Simulation summary

According to r²SCAN, Mn substituting for Ni at the coincidence interface of NiAl(110) with Si-terminated 3C-SiC(111) (substituting on the most open Ni site, one solute atom per 1.16 nm², matched at 10:14 surface cells, rotated by 10.9°, SiC strained by 1.4% and -0.6%) (remark: not checked against measurements; an idealized interface, with no sites tried inside the SiC) has a segregation energy from a substitutional site in bulk NiAl (negative if bound) of -0.91 eV. According to HISS, a near-interface Ge dangling bond with three Ge back-bonds at HfO2/Ge(001) (0.7 Å into the Ge from interface 2, the lower (001) face of Ge against HfO2, total charge 0, reaction: Ge-H → bare Ge + H in a nearby bond) (remark: one path at one site in one model; not checked against measurements) has a forward barrier of 2.12 eV, a reverse barrier of 0.60 eV and a reaction energy (final less initial state) of 1.52 eV. According to rev-vdW-DF2, an ordered monolayer of the sulfonic acid C12H26O3S (R-SO3H → RSO3* + H*, R = dodecyl, H* on a surface anion) on clean (100) facet of MgO (4.55 molecules/nm², 2 per cell) (remark: this kind of calculation missed its lab check; such tilts were far too large) has a mean tilt of the tails from the surface normal of 39 degrees. According to LAK on r²SCAN geometries, an In atom (bonded to 6 O at 2.12 to 2.29 Å) in amorphous In-Zn oxide (In:Zn = 5:1) (defect-free, quenched sample 4) (remark: such values missed their lab check, which had only other elements; a learned potential made the glass) has a quadrupole coupling C_Q of ¹¹⁵In of 167 MHz. According to ωB97M-V/SMD//B3LYP-D4, H2O2/F⁻ oxidation of the Si-Si bond in the silicon cluster model SiF3-SiH3, in water (3 extra explicit H2O, preassociated etchant at 1 mol/L, multistep oxidation) (remark: this method missed its lab check; no saddle was found, so a constrained structure stands in for it) has an electronic energy of the first transition state relative to the separated reactants (Si-F forms) of -19.5 kJ/mol. According to r²SCAN+rVV10, the removal of one surface atom as NbCl5(g) on initially bare (100) surface of NbN after replacing 5.2 N per nm² with 3 Cl each (0.78 nm² surface cell) (remark: not checked against measurements; a rebuilt layer, which a real surface needn't reach; an upper bound; r2SCAN+rVV10's magnetism here may be an artefact; the slab may be too thin) has a removal energy (at the easiest site found, with any ligands taken from the surface) of 4.44 eV. According to HSE06, F on O's site in amorphous In-Ga-Zn oxide (In:Ga:Zn = 1:1:2) (at an O site originally bonded to Ga at 1.83 Å, Zn at 1.95 Å, Zn at 1.97 Å, Zn at 2.05 Å) (remark: a learned potential made the glass; not checked against measurements; one site in one model) has a Fermi level, counted upwards from the conduction band minimum, at which the ion takes two electrons and parts into a neutral O vacancy and a distant ion (charge +1) of 0.32 eV. At the LAK on r²SCAN geometries level, an O atom (bonded to 2 In and 1 Ga; 2.53 Å from the defect) at an O vacancy holding one H (charge +1; as H on metal; the missing O was bonded to 2 In and 1 Ga; nearest metals Ga at 1.8 Å, In at 2.1 Å, In at 2.6 Å, In at 3.2 Å and In at 3.7 Å) in amorphous In-Ga-Zn-O (In:Ga:Zn = 3:1:1) (remark: such values missed their lab check; a learned potential made the glass) shows a quadrupole coupling C_Q of ¹⁷O of 4.18 MHz.